According to DFT-r2SCAN, Hf₂TiAuN (P4/mmm) has a G-modulus of 100 GPa, a Young's modulus (Y) of 254 GPa, a transverse contraction ratio of 0.27, a crystal density of 12.8 g/cm3, a bulk modulus −V(∂P/∂V) of 186 GPa and an AU of 0.25. According to r2SCAN+rVV10, AuSnAs (C2) has a G-modulus of 29.3 GPa, a Young's modulus (Y) of 75.9 GPa, a transverse contraction ratio of 0.30, a crystal density of 8.86 g/cm3, a bulk modulus −V(∂P/∂V) of 44.6 GPa and an AU of 4.2. At the DFT-r2SCAN level, RuTa₃S₆ (P6₃22) shows a G-modulus of 89.5 GPa, a Young's modulus (Y) of 215 GPa, a transverse contraction ratio of 0.20, a crystal density of 8.10 g/cm3, a bulk modulus −V(∂P/∂V) of 120 GPa and an AU of 0.04. According to r2SCAN+rVV10, HfI3 (P63/mcm) has a G-modulus of 12.3 GPa, a Young's modulus (Y) of 29.3 GPa, a transverse contraction ratio of 0.19, a crystal density of 6.26 g/cm3, a bulk modulus −V(∂P/∂V) of 14.3 GPa and an AU of 0.94.